First-principles data

| compound | symmetry | theory | result |
|---|---|---|---|
| HfSe4Te | #12 | r²SCAN+rVV10 | in-plane electron effective mass 0.15 mₑ; n-type DOS effective mass 0.24 mₑ; effective conduction band density of states (300 K) 3e+18 per cm³; energy separation to the next conduction band 0.31 eV; valence-band hole effective mass 0.23 mₑ; effective hole mass in the layer plane 0.18 mₑ |
| ZnHPO4·H2O | #2 | r²SCAN+rVV10 | in-plane electron effective mass 0.47 mₑ; n-type DOS effective mass 0.47 mₑ; effective conduction band density of states (300 K) 8.1e+18 per cm³; energy separation to the next conduction band 1.18 eV; valence-band hole effective mass 8.6 mₑ; effective hole mass in the layer plane 5.9 mₑ |
| Cl10CoW2 | #9 | r²SCAN+U+rVV10 | in-plane electron effective mass 3.7 mₑ; n-type DOS effective mass 2.9 mₑ; effective conduction band density of states (300 K) 1.2e+20 per cm³; CB1–CB2 separation within the CBM spin channel 0.02 eV; exchange splitting between the conduction band minima of the two spin channels 0.73 eV; valence-band hole effective mass 7.6 mₑ |
| SrGa2Cl8 | P2/c | r²SCAN+rVV10 | in-plane electron effective mass 0.48 mₑ; n-type DOS effective mass 0.62 mₑ; effective conduction band density of states (300 K) 1.2e+19 per cm³; energy separation to the next conduction band 0.49 eV; valence-band hole effective mass 5.1 mₑ; effective hole mass in the layer plane 4.1 mₑ |
| RaBi2F12 | P1 | r2SCAN | in-plane electron effective mass 1.4 mₑ; n-type DOS effective mass 1.4 mₑ; effective conduction band density of states (300 K) 4.1e+19 per cm³; energy separation to the next conduction band 0.78 eV; valence-band hole effective mass 23 mₑ; effective hole mass in the layer plane 16 mₑ |
| AsO4Ta | #12 | r²SCAN+rVV10 | in-plane electron effective mass 2.3 mₑ; n-type DOS effective mass 7.5 mₑ; effective conduction band density of states (300 K) 5.1e+20 per cm³; energy separation to the next conduction band 0.00 eV; valence-band hole effective mass 2.0 mₑ; effective hole mass in the layer plane 2.7 mₑ |
| ordered Sn0.5Ge0.5Cl2 | #12 | r²SCAN+rVV10 | in-plane electron effective mass 0.43 mₑ; n-type DOS effective mass 1.6 mₑ; effective conduction band density of states (300 K) 5e+19 per cm³; energy separation to the next conduction band 0.70 eV; valence-band hole effective mass 2.0 mₑ; effective hole mass in the layer plane 1.7 mₑ |
| F4Mn | #14 | r²SCAN+U+rVV10 | in-plane electron effective mass 23 mₑ; n-type DOS effective mass 16 mₑ; effective conduction band density of states (300 K) 1.6e+21 per cm³; CB1–CB2 separation within the CBM spin channel 0.00 eV; valence-band hole effective mass 37 mₑ; effective hole mass in the layer plane 37 mₑ |
| γ-Cl2Pd | #14 | r²SCAN+rVV10 | in-plane electron effective mass 0.66 mₑ; n-type DOS effective mass 1.2 mₑ; effective conduction band density of states (300 K) 3.1e+19 per cm³; energy separation to the next conduction band 0.13 eV; valence-band hole effective mass 1.6 mₑ; effective hole mass in the layer plane 1.4 mₑ |
| NbTcS4 | Pm | r²SCAN+rVV10 | in-plane electron effective mass 2.4 mₑ; n-type DOS effective mass 8.8 mₑ; effective conduction band density of states (300 K) 6.6e+20 per cm³; energy separation to the next conduction band 1.05 eV; valence-band hole effective mass 0.93 mₑ; effective hole mass in the layer plane 0.76 mₑ |
| KF·4H2O | #14 | r²SCAN+rVV10 | in-plane electron effective mass 0.57 mₑ; n-type DOS effective mass 0.57 mₑ; effective conduction band density of states (300 K) 1.1e+19 per cm³; energy separation to the next conduction band 0.69 eV; DOS effective mass m*_DOS (holes) 27 mₑ; effective density of states at the valence band edge at 300 K 3.5e+21 per cm³ |
| MgCdCl4 | C2/m | r²SCAN+rVV10 | in-plane electron effective mass 0.40 mₑ; n-type DOS effective mass 0.45 mₑ; effective conduction band density of states (300 K) 7.6e+18 per cm³; energy separation to the next conduction band 2.13 eV; valence-band hole effective mass 2.5 mₑ; effective hole mass in the layer plane 2.1 mₑ |
| PuBr3 | C2/m | r²SCAN+rVV10 | in-plane electron effective mass 7.0 mₑ; n-type DOS effective mass 7.7 mₑ; effective conduction band density of states (300 K) 5.3e+20 per cm³; CB1–CB2 separation within the CBM spin channel 0.00 eV; exchange splitting between the conduction band minima of the two spin channels 1.72 eV; valence-band hole effective mass 8.1 mₑ |
| alpha-HfIN | - | r²SCAN+rVV10 | in-plane electron effective mass 0.30 mₑ; n-type DOS effective mass 1.2 mₑ; effective conduction band density of states (300 K) 3.4e+19 per cm³; energy separation to the next conduction band 1.53 eV; valence-band hole effective mass 0.42 mₑ; effective hole mass in the layer plane 0.31 mₑ |
| AgF2O | #5 | r²SCAN+rVV10 | in-plane electron effective mass 10 mₑ; n-type DOS effective mass 14 mₑ; effective conduction band density of states (300 K) 1.4e+21 per cm³; CB1–CB2 separation within the CBM spin channel 0.15 eV; valence-band hole effective mass 25 mₑ; effective hole mass in the layer plane 17 mₑ |
| (NH4)2Cd3(SO4)3(OH)2·2H2O | #36 | r²SCAN+rVV10 | in-plane electron effective mass 0.51 mₑ; n-type DOS effective mass 0.54 mₑ; effective conduction band density of states (300 K) 1e+19 per cm³; energy separation to the next conduction band 1.45 eV; valence-band hole effective mass 13 mₑ; effective hole mass in the layer plane 11 mₑ |
| Sn2Cl3F | C2/m | r²SCAN+rVV10 | in-plane electron effective mass 0.53 mₑ; n-type DOS effective mass 0.76 mₑ; effective conduction band density of states (300 K) 1.7e+19 per cm³; energy separation to the next conduction band 0.60 eV; valence-band hole effective mass 3.1 mₑ; effective hole mass in the layer plane 2.9 mₑ |
| ZnSbO2Cl | P21/m | r²SCAN+rVV10 | in-plane electron effective mass 0.64 mₑ; n-type DOS effective mass 0.67 mₑ; effective conduction band density of states (300 K) 1.4e+19 per cm³; energy separation to the next conduction band 0.87 eV; valence-band hole effective mass 1.1 mₑ; effective hole mass in the layer plane 0.86 mₑ |
| Br2CaI2Sr | #12 | r²SCAN+rVV10 | in-plane electron effective mass 0.60 mₑ; n-type DOS effective mass 1.3 mₑ; effective conduction band density of states (300 K) 3.6e+19 per cm³; energy separation to the next conduction band 0.14 eV; valence-band hole effective mass 0.89 mₑ; effective hole mass in the layer plane 1.5 mₑ |
| IO4PbW | #12 | r²SCAN+rVV10 | in-plane electron effective mass 7.5 mₑ; n-type DOS effective mass 4.0 mₑ; effective conduction band density of states (300 K) 2e+20 per cm³; energy separation to the next conduction band 2.75 eV; valence-band hole effective mass 2.3 mₑ; effective hole mass in the layer plane 2.1 mₑ |
| F12MnTa2 | #2 | r²SCAN+U+rVV10 | in-plane electron effective mass 19 mₑ; n-type DOS effective mass 9.9 mₑ; effective conduction band density of states (300 K) 7.8e+20 per cm³; CB1–CB2 separation within the CBM spin channel 0.01 eV; exchange splitting between the conduction band minima of the two spin channels 0.04 eV; DOS effective mass m*_DOS (holes) 20 mₑ |
| AgH4Te | #12 | r²SCAN+rVV10 | in-plane electron effective mass 0.82 mₑ; n-type DOS effective mass 1.6 mₑ; effective conduction band density of states (300 K) 5.1e+19 per cm³; energy separation to the next conduction band 0.90 eV; valence-band hole effective mass 0.42 mₑ; effective hole mass in the layer plane 0.29 mₑ |
| Cl4VZn | #10 | r²SCAN+U+rVV10 | in-plane electron effective mass 0.49 mₑ; n-type DOS effective mass 0.60 mₑ; effective conduction band density of states (300 K) 1.2e+19 per cm³; CB1–CB2 separation within the CBM spin channel 0.43 eV; valence-band hole effective mass 9.7 mₑ; effective hole mass in the layer plane 7.0 mₑ |
| Al2Se3 | #14 | r²SCAN+rVV10 | in-plane electron effective mass 0.44 mₑ; n-type DOS effective mass 1.2 mₑ; effective conduction band density of states (300 K) 3.5e+19 per cm³; energy separation to the next conduction band 0.00 eV; valence-band hole effective mass 3.3 mₑ; effective hole mass in the layer plane 2.3 mₑ |
| AmBr2F | #8 | r²SCAN+rVV10 | in-plane electron effective mass 15 mₑ; n-type DOS effective mass 9.9 mₑ; effective conduction band density of states (300 K) 7.8e+20 per cm³; CB1–CB2 separation within the CBM spin channel 0.00 eV; valence-band hole effective mass 14 mₑ; effective hole mass in the layer plane 9.7 mₑ |
| Bi2TeS5 | Cmcm | r²SCAN+rVV10 | in-plane electron effective mass 0.10 mₑ; n-type DOS effective mass 0.82 mₑ; effective conduction band density of states (300 K) 1.9e+19 per cm³; energy separation to the next conduction band 0.21 eV; valence-band hole effective mass 0.55 mₑ; effective hole mass in the layer plane 0.40 mₑ |
| GaIS | #29 | r²SCAN+rVV10 | in-plane electron effective mass 0.50 mₑ; n-type DOS effective mass 0.50 mₑ; effective conduction band density of states (300 K) 8.8e+18 per cm³; energy separation to the next conduction band 0.26 eV; valence-band hole effective mass 2.6 mₑ; effective hole mass in the layer plane 1.9 mₑ |
| Zn3(TeO3)2Cl2 | C2/m | r²SCAN+rVV10 | in-plane electron effective mass 0.80 mₑ; n-type DOS effective mass 1.3 mₑ; effective conduction band density of states (300 K) 3.9e+19 per cm³; energy separation to the next conduction band 0.80 eV; valence-band hole effective mass 1.9 mₑ; effective hole mass in the layer plane 1.4 mₑ |
| FInO | #59 | r²SCAN+rVV10 | in-plane electron effective mass 0.28 mₑ; n-type DOS effective mass 0.30 mₑ; effective conduction band density of states (300 K) 4e+18 per cm³; energy separation to the next conduction band 3.89 eV; valence-band hole effective mass 1.7 mₑ; effective hole mass in the layer plane 1.2 mₑ |
| AgS2Sb | #62 | r2SCAN | in-plane electron effective mass 0.31 mₑ; n-type DOS effective mass 1.1 mₑ; effective conduction band density of states (300 K) 2.9e+19 per cm³; energy separation to the next conduction band 0.00 eV; valence-band hole effective mass 1.9 mₑ; effective hole mass in the layer plane 2.7 mₑ |
| Cl2CrI | #12 | r²SCAN+U+rVV10 | in-plane electron effective mass 6.5 mₑ; n-type DOS effective mass 10 mₑ; effective conduction band density of states (300 K) 8.2e+20 per cm³; CB1–CB2 separation within the CBM spin channel 0.00 eV; valence-band hole effective mass 7.3 mₑ; effective hole mass in the layer plane 7.3 mₑ |
| Ca2P2S6 | #12 | r²SCAN+rVV10 | in-plane electron effective mass 0.52 mₑ; n-type DOS effective mass 2.1 mₑ; effective conduction band density of states (300 K) 7.5e+19 per cm³; energy separation to the next conduction band 0.77 eV; valence-band hole effective mass 2.6 mₑ; effective hole mass in the layer plane 2.3 mₑ |